First-principles data

## PdCrO<sub>4</sub> [I4<sub>1</sub>md]
r2SCAN+rVV10 results
N(E) within ~0.4 eV of E<sub>F</sub>: 0.262 states/eV per atom
spin polarization ratio near the Fermi energy: 94.06 %
maximum spin magnetic moment on a single atom: 1.886 μB

## V2Mn3Al [P4/mmm], (101) surface, 8.2 Å film
DFT (r2SCAN) results
remark: doubtful
avg. NN distance r<sub>NN</sub>: 2.554 Å
z<sub>max</sub> − z<sub>min</sub> of the slab's atomic positions: 7.717 Å
min. internuclear distance: 2.491 Å

## BaAgGaGe<sub>2</sub> [I-4m2]
PET-MAD-S 1.6 (machine-learned potential) results
elastic stiffness c44: 33.88 GPa
polycrystalline Poisson's ratio ν (Hill average): 0.300
polycrystalline longitudinal elastic wave velocity v<sub>l</sub>: 3.643 km s⁻¹
transverse wave speed c<sub>T</sub> in a polycrystalline solid: 1.947 km s⁻¹
Debye temperature from elastic constants: 228.4 K

## Mg<sub>5</sub>Sc<sub>4</sub> [I4/mmm], neutral vacant Mg site (VMg) (next to 6 Mg and 6 Sc), 27-atom cell
DFT (r2SCAN) results
remark: doubtful: the average over energy may be far from the value at the Fermi level itself, and can even change the other way
N(E) within ~0.4 eV of E<sub>F</sub>: 0.949 states/eV per atom

## In<sub>4</sub>Ga<sub>3</sub>AlSb<sub>8</sub> [Pm], neutral vacant Sb site (VSb) (site 2 of 8), 32-atom cell, from the pure elements
optPBE-vdW results
remark: doubtful: it includes the strain energy of another functional's geometry
ΔE<sub>f</sub>: 1.69 eV

## HfIrCoIn [Imm2]
PBEsol+DMFT results
largest long-lived d-shell local moment in the paramagnetic state: 0.826 μB
largest instantaneous d-shell moment m<sub>inst</sub>: 1.559 μB
mass enhancement m*/m: 2.564

## MgIn6Sn2 [P-3m1], (11-20) surface, 10.3 Å film
optB88-vdW results
work function: 3.70 eV

## Mg<sub>2</sub>Cd<sub>2</sub>ZnS<sub>5</sub>(100) slab [Imm2], 8.0 Å film
hybrid DFT (HSE06) results
avg. NN distance r<sub>NN</sub>: 2.395 Å
z<sub>max</sub> − z<sub>min</sub> of the slab's atomic positions: 6.881 Å
min. internuclear distance: 2.301 Å

## InGa<sub>2</sub>AlS<sub>6</sub> [C2/c]
DFT (PBEsol) results
lowest zone-center optical phonon frequency (negative if imaginary): 37.32 cm-1

## Li<sub>2</sub>MnTeO<sub>6</sub>(100) slab [C2], 9.5 Å film
HISS results
E<sub>vac</sub> − E<sub>VBM</sub>: 8.98 eV

## MnP-type PdSi [Pnma], Cu substituting for Pd, 1 in 16
hybrid DFT (HSE06) results
remark: doubtful: it includes the strain energy of another functional's geometry
ΔE<sub>sub</sub>: 1.72 eV

## MgZn<sub>2</sub>O<sub>3</sub> [P-3m1], neutral vacant Mg site (VMg), 24-atom cell, from the pure elements
MACE-MPA-0+D3(BJ) (machine-learned potential) results
ΔE<sub>f</sub>: 6.78 eV